Compound & Case & Functional & Remark & Result \\
\hline
amorphous indium gallium zinc oxide with an atomic ratio of In:Ga:Zn = 2:1:1 & interstitial H (charge 0; as H on metal; nearest metals Zn at 1.8 Å, Zn at 1.9 Å, In at 2.0 Å, Zn at 2.4 Å and Ga at 3.2 Å) & HSE06 on r2SCAN geometries & not checked against measurements; a learned potential made the glass; this form is never the stable one in HSE06 & standard deviation of the whole ESR pattern from In, Ga and H hyperfine splittings 25.4 mT; standard deviation of the whole ESR pattern from In, Ga and H hyperfine splittings (without the nucleus that adds most) 16.5 mT; participation ratio of the spin (as a share of a cell of about 170 atoms) 0.045 \\
amorphous Ga-Zn oxide (Ga:Zn = 1:2) & O vacancy (charge +1; the missing O was bonded to 1 Ga and 3 Zn; nearest metals Ga at 2.0 Å, Zn at 2.2 Å, Zn at 2.3 Å, Zn at 2.7 Å and Zn at 3.3 Å) & r2SCAN & not checked against measurements; a learned potential made the glass; this form is never the stable one in HSE06 & standard deviation of the whole ESR pattern from In, Ga and H hyperfine splittings 90.2 mT; standard deviation of the whole ESR pattern from In, Ga and H hyperfine splittings (without the nucleus that adds most) 2.4 mT; participation ratio of the spin (as a share of a cell of about 160 atoms) 0.036 \\
amorphous InGaZnO$_4$ & O vacancy (charge +1; the missing O was bonded to 2 In and 1 Ga; nearest metals In at 2.1 Å, In at 2.2 Å, Ga at 3.0 Å, In at 3.2 Å and Ga at 3.5 Å) & LAK on r2SCAN geometries & not checked against measurements; a learned potential made the glass; it may ionize in a larger cell; this form is never the stable one in HSE06 & standard deviation of the whole ESR pattern from In, Ga and H hyperfine splittings 491.1 mT; standard deviation of the whole ESR pattern from In, Ga and H hyperfine splittings (without the nucleus that adds most) 46.4 mT; participation ratio of the spin (as a share of a cell of about 170 atoms) 0.039 \\
amorphous In-Ga-O with In:Ga = 2:1 & O vacancy (charge +1; the missing O was bonded to 2 In and 1 Ga; nearest metals Ga at 1.9 Å, In at 2.0 Å, In at 2.7 Å, In at 3.3 Å and In at 3.5 Å) & HSE06 on r2SCAN geometries & not checked against measurements; a learned potential made the glass; it may ionize in a larger cell; this form is never the stable one in HSE06 & standard deviation of the whole ESR pattern from In, Ga and H hyperfine splittings 121.7 mT; standard deviation of the whole ESR pattern from In, Ga and H hyperfine splittings (without the nucleus that adds most) 49.5 mT; participation ratio of the spin (as a share of a cell of about 180 atoms) 0.045 \\
amorphous In-Zn-O with In:Zn = 1:1 & O vacancy (charge +1; the missing O was bonded to 1 In and 2 Zn; nearest metals Zn at 1.7 Å, Zn at 2.0 Å, In at 2.4 Å, In at 3.4 Å and Zn at 3.6 Å) & LAK on r2SCAN geometries & not checked against measurements; a learned potential made the glass; the structure isn't a minimum in HSE06; it may ionize in a larger cell; this form is never the stable one in HSE06 & standard deviation of the whole ESR pattern from In, Ga and H hyperfine splittings 13.5 mT; standard deviation of the whole ESR pattern from In, Ga and H hyperfine splittings (without the nucleus that adds most) 9.2 mT; participation ratio of the spin (as a share of a cell of about 160 atoms) 0.052 \\
amorphous indium gallium zinc oxide with an atomic ratio of In:Ga:Zn = 1:4:1 & O vacancy (charge +1; the missing O was bonded to 1 In and 2 Ga; nearest metals In at 1.6 Å, Ga at 2.6 Å, Ga at 3.1 Å, Zn at 3.3 Å and Ga at 3.4 Å) & HSE06 on r2SCAN geometries & not checked against measurements; a learned potential made the glass; this form is never the stable one in HSE06 & standard deviation of the whole ESR pattern from In, Ga and H hyperfine splittings 731.8 mT; standard deviation of the whole ESR pattern from In, Ga and H hyperfine splittings (without the nucleus that adds most) 13.3 mT; participation ratio of the spin (as a share of a cell of about 170 atoms) 0.019 \\
amorphous In-Ga oxide (In:Ga = 1:5) & O vacancy (charge +1; the missing O was bonded to 1 In and 2 Ga; nearest metals In at 2.0 Å, Ga at 2.0 Å, Ga at 3.1 Å, Ga at 3.1 Å and Ga at 3.5 Å) & LAK on r2SCAN geometries & not checked against measurements; a learned potential made the glass; this form is never the stable one in HSE06 & standard deviation of the whole ESR pattern from In, Ga and H hyperfine splittings 299.0 mT; standard deviation of the whole ESR pattern from In, Ga and H hyperfine splittings (without the nucleus that adds most) 41.2 mT; participation ratio of the spin (as a share of a cell of about 180 atoms) 0.045 \\
amorphous Ga-Zn-O with Ga:Zn = 1:1 & O vacancy (charge +1; the missing O was bonded to 1 Ga and 3 Zn; nearest metals Zn at 1.9 Å, Zn at 2.0 Å, Zn at 2.1 Å, Ga at 2.1 Å and Ga at 3.2 Å) & HSE06 on r2SCAN geometries & not checked against measurements; a learned potential made the glass; this form is never the stable one in HSE06 & standard deviation of the whole ESR pattern from In, Ga and H hyperfine splittings 3.5 mT; standard deviation of the whole ESR pattern from In, Ga and H hyperfine splittings (without the nucleus that adds most) 2.7 mT; participation ratio of the spin (as a share of a cell of about 160 atoms) 0.061 \\
amorphous In-Ga-Zn oxide (In:Ga:Zn = 1:3:2) & O vacancy (charge +1; the missing O was bonded to 2 Ga and 1 Zn; nearest metals Ga at 1.8 Å, Ga at 1.8 Å, Zn at 2.1 Å, Ga at 2.9 Å and Zn at 3.5 Å) & r2SCAN & not checked against measurements; a learned potential made the glass; this form is never the stable one in HSE06 & standard deviation of the whole ESR pattern from In, Ga and H hyperfine splittings 43.6 mT; standard deviation of the whole ESR pattern from In, Ga and H hyperfine splittings (without the nucleus that adds most) 19.4 mT; participation ratio of the spin (as a share of a cell of about 170 atoms) 0.057 \\
amorphous indium gallium zinc oxide with an atomic ratio of In:Ga:Zn = 2:1:2 & O vacancy holding two H (charge +1; as two H on metals; the missing O was bonded to 3 In and 1 Zn; nearest metals In at 2.0 Å, Zn at 2.1 Å, In at 2.3 Å, In at 2.5 Å and Zn at 3.6 Å) & HSE06 on r2SCAN geometries & not checked against measurements; a learned potential made the glass; the structure isn't a minimum in HSE06; this form is never the stable one in HSE06 & standard deviation of the whole ESR pattern from In, Ga and H hyperfine splittings 32.9 mT; standard deviation of the whole ESR pattern from In, Ga and H hyperfine splittings (without the nucleus that adds most) 19.1 mT; participation ratio of the spin (as a share of a cell of about 160 atoms) 0.040 \\
amorphous Ga-Zn oxide (Ga:Zn = 5:1) & O vacancy (charge +1; the missing O was bonded to 3 Ga; nearest metals Ga at 1.7 Å, Ga at 1.8 Å, Ga at 2.3 Å, Ga at 3.4 Å and Ga at 3.4 Å) & HSE06 on r2SCAN geometries & not checked against measurements; a learned potential made the glass; this form is never the stable one in HSE06 & standard deviation of the whole ESR pattern from In, Ga and H hyperfine splittings 85.2 mT; standard deviation of the whole ESR pattern from In, Ga and H hyperfine splittings (without the nucleus that adds most) 13.5 mT; participation ratio of the spin (as a share of a cell of about 170 atoms) 0.034 \\
amorphous Ga$_2$O$_3$ & O vacancy (charge +1; the missing O was bonded to 3 Ga; nearest metals Ga at 1.6 Å, Ga at 1.9 Å, Ga at 2.3 Å, Ga at 3.0 Å and Ga at 3.7 Å) & HSE06 on r2SCAN geometries & not checked against measurements; a learned potential made the glass; this form is never the stable one in HSE06 & standard deviation of the whole ESR pattern from In, Ga and H hyperfine splittings 83.9 mT; standard deviation of the whole ESR pattern from In, Ga and H hyperfine splittings (without the nucleus that adds most) 14.4 mT; participation ratio of the spin (as a share of a cell of about 180 atoms) 0.031 \\
amorphous indium gallium zinc oxide with an atomic ratio of In:Ga:Zn = 1:3:6 & O vacancy holding one H (charge 0; as H on metal; the missing O was bonded to 1 In and 2 Zn; nearest metals Zn at 1.8 Å, In at 2.2 Å, Zn at 2.5 Å, Zn at 2.8 Å and Zn at 3.0 Å) & r2SCAN & not checked against measurements; a learned potential made the glass; it may ionize in a larger cell; this form is never the stable one in HSE06 & standard deviation of the whole ESR pattern from In, Ga and H hyperfine splittings 21.2 mT; standard deviation of the whole ESR pattern from In, Ga and H hyperfine splittings (without the nucleus that adds most) 16.3 mT; participation ratio of the spin (as a share of a cell of about 150 atoms) 0.073 \\
amorphous In-Ga-Zn oxide (In:Ga:Zn = 3:1:2) & O vacancy holding two H (charge +1; as two H on metals; the missing O was bonded to 2 In, 1 Ga and 1 Zn; nearest metals In at 2.1 Å, In at 2.1 Å, Ga at 2.3 Å, Zn at 2.8 Å and Ga at 3.3 Å) & r2SCAN & not checked against measurements; a learned potential made the glass; this form is never the stable one in HSE06 & standard deviation of the whole ESR pattern from In, Ga and H hyperfine splittings 17.0 mT; standard deviation of the whole ESR pattern from In, Ga and H hyperfine splittings (without the nucleus that adds most) 8.4 mT; participation ratio of the spin (as a share of a cell of about 170 atoms) 0.041 \\
amorphous In-Ga-Zn oxide (In:Ga:Zn = 3:2:1) & O vacancy holding one H (charge 0; as H on metal; the missing O was bonded to 1 Ga and 3 Zn; nearest metals Zn at 1.7 Å, Ga at 1.8 Å, Zn at 2.0 Å, In at 3.2 Å and Ga at 3.5 Å) & LAK on r2SCAN geometries & not checked against measurements; a learned potential made the glass; this form is never the stable one in HSE06 & standard deviation of the whole ESR pattern from In, Ga and H hyperfine splittings 67.9 mT; standard deviation of the whole ESR pattern from In, Ga and H hyperfine splittings (without the nucleus that adds most) 6.8 mT; participation ratio of the spin (as a share of a cell of about 170 atoms) 0.041 \\
amorphous indium gallium zinc oxide with an atomic ratio of In:Ga:Zn = 2:1:3 & interstitial H (charge 0; as H on metal; nearest metals Zn at 1.6 Å, Zn at 1.7 Å, Zn at 1.9 Å, Zn at 3.2 Å and Zn at 3.2 Å) & r2SCAN & not checked against measurements; a learned potential made the glass; the structure isn't a minimum in HSE06; this form is never the stable one in HSE06 & standard deviation of the whole ESR pattern from In, Ga and H hyperfine splittings 12.2 mT; standard deviation of the whole ESR pattern from In, Ga and H hyperfine splittings (without the nucleus that adds most) 9.1 mT; participation ratio of the spin (as a share of a cell of about 160 atoms) 0.074 \\